r²SCAN predicts that wurtzite AlN alloyed with Sc at 45.8% of the cation sites (stress-free, one quasi-random Al26Sc22N48 cell, single domain) (remark: uncertain, as one strain is very soft; functionals disagree widely) has a d33 of 56.2 pm/V.

r2SCAN+rVV10 predicts that one triplet O2 molecule in bond-switch-generated a-SiO2 of normal density (remark: the glass is a bond-switching model; the search can miss sites where the gas takes an electron or reacts; in some cells a structure isn't fully relaxed) has a dissolution energy at the most favourable site (referenced to the free gas, negative for binding, 5-cell median) of -0.32 eV and a ZPE-corrected solution energy at the most stable site (relative to the free gas, negative if bound, median of 5 cells) of -0.29 eV.

LC-ωPBE-D3(BJ)/SMD//B3LYP-D4 predicts that the wet-etch step in which HF in water breaks the Si-Ge bond of the SiGe cluster model SiH3-GeH3 (3 further explicit waters, etchant at 1 mol/L, associative path) (remark: this method missed its lab check; the change with temperature is unreliable; ωB97M-V's barriers for Ge and SiGe are far above those from measured etch rates) has a log10 of the per-bond transition state theory rate in s⁻¹ at 80 °C in 1 M etchant of -3.2.

r2SCAN + T-matrix and Boltzmann transport gives a Ti_In center in rhombohedral indium gallium zinc oxide (space group R3m, rhombohedral) (ordered model, charge +1, no free-carrier scattering, 1e20 defects/cm³, averaged over directions) (remark: this method missed its lab check on dopants that give free carriers; the defect's scattering is probably a little low; the change in the bonds probably reaches beyond the atoms calculated; the real, disordered material conducts heat much less well) a thermal conductivity (lattice part, 200 K) of 36.9 W/mK, a thermal conductivity (lattice part, 400 K) of 15.9 W/mK and a thermal conductivity (lattice part, 600 K) of 10.2 W/mK.

HSE06 predicts that an unsaturated bond on a Ga atom bonded to three N atoms, close to the interface of SiO2 on GaN(1-100) (0.6 Å into the GaN from interface 1) (remark: one site in one model; this method missed its lab check) has an isotropic Ga-69 hyperfine coupling constant of the atom with the largest spin density, charge state 0 of 3971.8 MHz.

r2SCAN with spin–orbit coupling gives LuIrSi (space group Pnma) (r2SCAN structure, axes b < a < c) a product of bulk resistivity and electron mean free path for current along a, with constant mean free path of 49.9 ×10⁻¹⁶ Ω m², a ρλ along the b axis at constant λ of 27.3 ×10⁻¹⁶ Ω m², a ρ₀λ product along c (constant mean free path approximation) of 32.9 ×10⁻¹⁶ Ω m² and a ratio λ/⟨σ⟩ of mean free path to direction-averaged conductivity (constant λ) of 34.4 ×10⁻¹⁶ Ω m².

r²SCAN gives orthorhombic nickel monosilicide (space group Pnma, orthorhombic) (MnP-type structure, axes b < a < c, in tension along [011], other stresses relaxed) (remark: the structure may change to another form before the highest stress; past the peak, where the crystal may have given way) a lateral strain normal to both the tensile axis and [100] at 19.7% elongation of -3.8 %.

r2SCAN+rVV10 gives one Cl2 molecule in H-free a-SiO_xC_y with 9 at.% C (cell composition Si42C10O64) (at one cell's bottleneck, in a ring of 10 Si, 1 C and 9 O atoms, centred 2.39 Å from the nearest atom of the undisturbed glass, closest contact Cl to O 2.62 Å, at the transition state) (remark: the glass is a bond-switching model; for the intact gas, which may also react with the glass) a harmonic vibrational frequency of the guest's highest mode with the glass atoms frozen of 540 cm⁻¹, a guest harm. vib. freq. (2nd highest, glass fixed) of 270 cm⁻¹, a rigid-host harmonic frequency ω of guest mode 3 (in descending order of frequency) of 160 cm⁻¹, a 4th highest harmonic vibrational wavenumber of the guest in the rigid glass of 140 cm⁻¹ and a 5th highest harmonic vibrational wavenumber of the guest in the rigid glass of 50 cm⁻¹.

r2SCAN+rVV10 gives Ni_5/(2×2)-O/Ru(0001) (θ_O = 0.25 ML, O at hcp sites) (lowest heaped or upright form) (remark: the slab's magnetism may be an artefact) a closest Ni···Ni contact within the cluster of 2.26 Å, a shortest distance to a surface O atom of 1.92 Å, a Bader net charge on the supported cluster (positive = electron-deficient) of 0.90 e, a ms of the cluster (Hirshfeld, net) of 4.2 Bohr magnetons and an E_adh, frozen free-cluster reference (positive = bound) of 9.46 eV.

rev-vdW-DF2//r2SCAN+rVV10 gives CHF3 on clean Si(100)-p(2×2) with buckled dimers (coverage 0.85 per nm², intact) (remark: the same calculation in r2SCAN+rVV10 missed its lab check) an adsorption energy (negative if bound) of -0.23 eV.

r2SCAN on r2SCAN+rVV10 geometries predicts that the adsorbed product of the step Mo(CO)6 → Mo(CO)5* + CO* on clean Al(111) (coverage 0.91 per nm²) (remark: the product may have lower forms) has a work function of the adsorbate-covered surface of 4.59 eV.

r²SCAN gives a Zn atom (bonded to 4 O; 2.71 Å from the defect) at interstitial H (charge -1; as H on metal; nearest metals Ga at 1.7 Å, In at 1.8 Å, Zn at 2.7 Å, In at 3.2 Å and In at 3.3 Å) in a-InGaZnO (In:Ga:Zn = 3:1:1) (remark: such values missed their lab check; a learned potential made the glass; usually not the lowest form at this charge; the sign means little, as η is near 1) a ⁶⁷Zn C_Q of 17.3 MHz and an EFG tensor asymmetry of 0.93.

ωB97M-V//ωB97X-D3(BJ) predicts that the gas-phase dissociative electron attachment e⁻ + nPrNH2 → CH3CH2CH2NH + H⁻ (parent molecule: propylamine) (remark: not checked against measurements) has a thermochemical threshold Eth(0 K) of 3.41 eV.

LAK on r2SCAN+rVV10 geometries predicts that 2H-WS2 (P63/mmc) with As on 1.56% of the S sites (5.7×10²⁰ cm⁻³) (bulk layered crystal, periodic array of neutral dopants, at the undoped r2SCAN+rVV10 lattice, no spin-orbit coupling) (remark: the same calculation in HSE06 missed its lab check) has a Drude optical mass parallel to c for the rigid valence bands of the undoped host with the same number of holes of 0.882 m_e and an optical mass for E ⊥ c in the rigid-band model of the undoped crystal at matched hole density of 0.690 m_e.

RPBE on rescaled r2SCAN geometries gives a freestanding 1.09-nm-thick (111)-oriented thin film of cubic ruthenium monosilicide (space group Pm-3m, cubic) (13 atomic layers, both faces Si-terminated, 300 K, current along [10-1]) (remark: not checked against measurements) a ballistic-limit G/W of 7.28 G₀/nm, a ballistic conductance per unit area of 0.510 ×10¹⁵ S/m², a ballistic conductance per area normalized to the bulk value of 1.16 and a σ/σ_bulk in the constant relaxation time approximation with τ = τ_bulk of 0.843.

CCSD(T)//ωB97X-D3(BJ) predicts that the gas-phase dissociative electron attachment e⁻ + SiH3CH2SiH2Me → SiH3CH2SiHCH3 + H⁻ (parent molecule: 1,3-disilabutane) (remark: not checked against measurements) has a thermochemical threshold Eth(0 K) of 3.22 eV.